r²SCAN+rVV10 predicts that Sr6Bi2AsSe [P21/c] has a V/N of 37.5 Å^3/atom. r²SCAN+rVV10 predicts that C₁₄H₁₆F₃NO₂ [P-1] has a V/N of 8.8 Å^3/atom. r2SCAN predicts that Pd₁₂Fe₃Mg [P4/mmm] has a V/N of 14.6 Å^3/atom. r²SCAN+rVV10 gives HfTh₂Sr₃P₆ [C2/m] a V/N of 25.8 Å^3/atom. r2SCAN gives Ru₂CaSb₃ [Cmcm] a V/N of 21.6 Å^3/atom. r2SCAN gives Zn₅La₆Sb [Cmmm] a V/N of 27.4 Å^3/atom. r²SCAN+rVV10 gives Cr₄AlAgTe₈ [F-43m] a V/N of 26.8 Å^3/atom. r2SCAN predicts that Zn₅Rh₆As [Immm] has a V/N of 13.4 Å^3/atom. r2SCAN predicts that Fe₂Ti₃ [P4/mmm] has a V/N of 13.5 Å^3/atom. r²SCAN+rVV10 predicts that C13H14N3O4P [C2] has a V/N of 9.1 Å^3/atom. r2SCAN predicts that MoVNb₆ [I4/mmm] has a V/N of 17.2 Å^3/atom. r2SCAN predicts that Zn₉PdMn₂ [C2/m] has a V/N of 14.1 Å^3/atom. r2SCAN predicts that ZrTiPd6 [P4/mmm] has a V/N of 15.4 Å^3/atom. r2SCAN gives ScRa₂O₃F [I4mm] a V/N of 17.7 Å^3/atom. r²SCAN+rVV10 gives Sn₂PbCs₂Se₄ [C2/m] a V/N of 33.9 Å^3/atom. r2SCAN gives AlCu₅Ge [P4/mmm] a V/N of 13.2 Å^3/atom.